* ZnGeAsSb (space group Cc): PET-MAD-S 1.6 (machine-learned potential) enthalpy of formation -0.13 eV/atom
* orthorhombic Ta₃W₆NbNi₂ (space group #71): PET-OMat-S (machine-learned potential) min. optical phonon freq. at Γ (imag. as negative) 97.70 1/cm
* Fe3PtB2 (space group Fmm2): DFT-LDA density of states N(E) averaged over approximately E_F ± 0.2 eV 0.710 states/eV per atom, spin polarisation near the Fermi level -24.61 %, maximum local spin moment 2.049 μB
* tetragonal V₂Ni₃ (space group #139), keeping the V₂Pd₃ lattice: r2SCAN+rVV10 density of states N(E) averaged over approximately E_F ± 0.2 eV 1.251 states/eV per atom
* monoclinic AlGaV₂O₈ (space group #8): HSE06+BSE electron–hole binding energy of the lowest direct excitonic state 1.135 eV, spectral position of the lowest-energy bright exciton 3.018 eV, n(589 nm) with excitonic effects 2.369
* CsNa2RhCl6 (space group R-3), at 2 GPa: PET-MAD-S 1.6 (machine-learned potential) V/N 27.5 Å³ per atom
* tetragonal LiCa₂BiO (space group #123): DFT (PBEsol) V/N 20.0 Å³ per atom
* Pb4GeSe2Te3 (space group R3m): PET-OMat-S (machine-learned potential) enthalpy of formation -0.40 eV/atom
* orthorhombic copper stannate (space group #62): TASK calculated bandgap energy 0.00 eV
* monoclinic Fe₄CoNi (space group #10): HSE12s net magnetic moment μ 2.74 Bohr magnetons per atom
* hexagonal TaSnSe₂ (space group #187): N12 V/N 22.7 Å³ per atom
* rhombohedral Al₇As₄Sb₃ (space group #160): DFT-LDA calculated E_g (direct) 0.466 eV
* hexagonal ZnMoN₂ (space group #186), under biaxial strain of +1% in the (101̄0) plane: PET-MAD-S 1.6 (machine-learned potential) V/N 10.6 Å³ per atom
* CdMg2O3 (space group P-3m1): DFT (r2SCAN) enthalpy of formation -2.39 eV/atom
* tetragonal SrTaNO₂ (space group #99), keeping the BaTaNO₂ lattice: DD-r2SCANH calculated E_g (direct) 3.395 eV [lab value: unstrained SrTaNO2 (perovskite, I4/mcm): optical gap = 2.2 eV (diffuse reflectance)]
* K6O2S (space group P-31m), at 6 GPa: SG4 V/N 22.9 Å³ per atom
* tetragonal Sr₂Pd (space group #139): DFT-LDA (remark: doubtful) density of states N(E) averaged over approximately E_F ± 0.2 eV 0.600 states/eV per atom, mean Fermi velocity ⟨v_F⟩ 3.676 10⁵ m/s
* rhombohedral In₂Ga₂P₃As (space group #160): DFT (r2SCAN) V/N 23.6 Å³ per atom
* monoclinic SrGeAs₂O₈ (space group #12): r2SCAN+D3(BJ) V/N 12.9 Å³ per atom
* rhombohedral La₂SeF₂Cl₂ (space group #166), ε_[11̄00] = -1.2%, uniaxial: HSE06+D3(BJ) (remark: without LO-TO splitting) highest optical phonon frequency at Γ 342 1/cm
* rhombohedral Pb₅Ge₂Si₃ (space group #160): PET-OMAD-S (machine-learned potential) enthalpy of formation 0.31 eV/atom
* trigonal Mg₄Zn₂S₃Se₃ (space group #156), keeping the Cd₄Zn₂S₃Se₃ lattice: MGGAC calculated E_g (direct) 3.136 eV
* RhPb2 (space group I4/mcm), on the lattice of RhSn2: HISS (remark: without LO-TO splitting) highest optical phonon frequency at Γ 246 1/cm
* rhombohedral Al₂PSb (space group #160): DFT (PBEsol) V/N 24.6 Å³ per atom